Simulation summary

Within optB88-vdW//rev-vdW-DF2, the surface reaction O<sub>2</sub>(ad) → 2 O(ad) on Ru(0001) with coadsorbed C<sub>2</sub>H<sub>5</sub> (5.9 nm⁻²) (simulation cell of 1.02 nm² in the surface plane) (remark: the same calculation in rev-vdW-DF2 missed its lab check on clean surfaces' barriers; an adsorbed state may be short-lived; no saddle was found on the path) is found to have a proposed-path barrier height above the adsorbed initial state of 0.01 eV.
the reaction SiBr* → Br* + Si* on Si-terminated NbSi2(10-12) was studied in RPBE//rev-vdW-DF2 (remark: no saddle, as the path falls straight to the products), where its proposed-path barrier height above the adsorbed initial state equals 0.74 eV.
Within optB88-vdW//rev-vdW-DF2, BH* → B* + H* on Rh(211) (remark: the same calculation in rev-vdW-DF2 missed its lab check; no saddle was found on the path) is found to have a proposed-path barrier height above the adsorbed initial state of 0.00 eV.
breakdown of Al(CH<sub>3</sub>)I already adsorbed on molybdenum (110) into AlI* and CH<sub>3</sub>* was studied in r2SCAN+rVV10//rev-vdW-DF2 (remark: the same calculation in rev-vdW-DF2 missed its lab check; an adsorbate has partly split; a pose with a barely broken bond is lower; no saddle, as the path falls straight to the products), where its proposed-path barrier height above the adsorbed initial state equals 1.15 eV.
the reaction SiH(CH3)2* → Si(CH3)2* + H* on Ir(111) was studied in rev-vdW-DF2 (remark: this method missed its lab check; no saddle was found on the path), where its proposed-path barrier height above the adsorbed initial state equals 0.00 eV.
Al(CH<sub>3</sub>)Cl<sub>2</sub>* → Al(CH<sub>3</sub>)Cl* + Cl* on Al/Rh-terminated RhAl(110) was studied in r2SCAN+rVV10//rev-vdW-DF2 (remark: the same calculation in rev-vdW-DF2 missed its lab check; no saddle was found on the path; the top lies below the separated reactants or products), where its proposed-path barrier height above the adsorbed initial state equals -0.02 eV and its peak energy of the proposed reaction pathway with respect to the gaseous reactant equals -2.09 eV.
the reaction MoH2(cyclo[CCHCHCHCH])(Cp)* → MoH2(Cp)* + cyclo[CCHCHCHCH]* on Si-terminated tetragonal MoSi2(112) was studied in rev-vdW-DF2 (remark: this method missed its lab check; the barrier may be far too high, as the path may not begin at the reactant's lowest pose; an earlier saddle may be higher; no saddle, and the path may rise further), where its proposed-path barrier height above the adsorbed initial state equals 1.09 eV.
Within r2SCAN+rVV10//rev-vdW-DF2, Ta(NH<sub>2</sub>)Br<sub>5</sub>* → Ta(NH<sub>2</sub>)Br<sub>4</sub>* + Br* on the N-terminated ε-TaN(10-11) surface (remark: the same calculation in rev-vdW-DF2 missed its lab check; no saddle, as the path falls straight to the products; a reactant or product has no intact minimum; further bonds break past the saddle) is found to have a proposed-path barrier height above the adsorbed initial state of 0.02 eV.
Within rev-vdW-DF2, the reaction Al(CH3O)* → Al* + CH3O* on Al-terminated Al3Ta(110) (remark: this method missed its lab check; no saddle, as the path falls straight to the products) is found to have a proposed-path barrier height above the adsorbed initial state of 0.28 eV.
Within optB88-vdW//rev-vdW-DF2, the reaction CuCl* → Cu* + Cl* on Al-terminated θ-CuAl2(001) precovered with 4.1 CH3 per nm² (simulation cell of 1.46 nm² in the surface plane) (remark: the same calculation in rev-vdW-DF2 missed its lab check on clean surfaces' barriers; the surface itself rearranges; an adsorbed state may be short-lived; it may split as it lands; no saddle, as the path falls straight to the products; the top lies below the separated reactants or products) is found to have a proposed-path barrier height above the adsorbed initial state of -0.03 eV.
the transformation of surface-bound Ti(NH)Br<sub>4</sub> into surface-bound Ti(HBr)NBr<sub>3</sub> on the nitrogen/titanium-terminated (100) face of TiN was studied in rev-vdW-DF2 (remark: this method missed its lab check; no saddle was found on the path), where its proposed-path barrier height above the adsorbed initial state equals 1.40 eV.
the reaction Ni(cyclo[C(CHCH3)CHCHCHCH])(EtCp)* → Ni(EtCp)* + cyclo[C(CHCH3)CHCHCHCH]* on Al/Ni-terminated NiAl(110) was studied in rev-vdW-DF2 (remark: this method missed its lab check; no saddle, as the path falls straight to the products), where its proposed-path barrier height above the adsorbed initial state equals 0.18 eV.
Within rev-vdW-DF2, the decomposition CoI* ⟶ Co* + I* over Al/Co-terminated CoAl(110) (remark: this method missed its lab check; the program warned about an electronic state; no saddle, as the path falls straight to the products) is found to have a proposed-path barrier height above the adsorbed initial state of 0.14 eV.
the decomposition of surface-bound Zn(C<sub>2</sub>H<sub>5</sub>)F to surface-bound Zn(C<sub>2</sub>H<sub>5</sub>) and fluorine adatom on W(110) was studied in r2SCAN+rVV10//rev-vdW-DF2 (remark: the same calculation in rev-vdW-DF2 missed its lab check; an adsorbate has partly split; no saddle, as the path falls straight to the products; the top lies below the separated reactants or products), where its proposed-path barrier height above the adsorbed initial state equals -0.02 eV.
the reaction ScCp3* → ScCp2* + (Cp)* on Al/Sc-terminated Al3Sc(111) was studied in rev-vdW-DF2 (remark: this method missed its lab check; no saddle, as the path falls straight to the products), where its proposed-path barrier height above the adsorbed initial state equals 0.06 eV and its peak energy of the proposed reaction pathway with respect to the gaseous reactant equals -1.41 eV.
the reaction Co(CH2CHCH)(CO)3* → Co(CO)3* + CH2CHCH* on Co/Si-terminated CoSi(100) was studied in RPBE//rev-vdW-DF2 (remark: no saddle, as the path falls straight to the products; the top lies below the separated reactants or products), where its proposed-path barrier height above the adsorbed initial state equals -0.29 eV.
Within optB88-vdW//rev-vdW-DF2, the reaction Al(CH3CH(CH2)CH3)2(acac)* → Al(CH3CH(CH2)CH3)2* + acac* on Al-terminated RuAl(100) (acac: acetylacetonate) (remark: the same calculation in rev-vdW-DF2 missed its lab check; a lower path, on which other bonds change too, may exist; a much lower path may exist; no saddle, and the path may rise further) is found to have a proposed-path barrier height above the adsorbed initial state of 2.44 eV and a peak energy of the proposed reaction pathway with respect to the gaseous reactant of -0.69 eV.
Within rev-vdW-DF2, the dissociation step SiH<sub>2</sub>N(CH<sub>3</sub>)<sub>2</sub>(a) → N(CH<sub>3</sub>)<sub>2</sub>(a) + SiH<sub>2</sub>(a) on the Si-terminated C49-TiSi<sub>2</sub>(021) slab (bulk cell with a < c < b) (remark: this method missed its lab check; no saddle was found on the path) is found to have a proposed-path barrier height above the adsorbed initial state of 0.27 eV.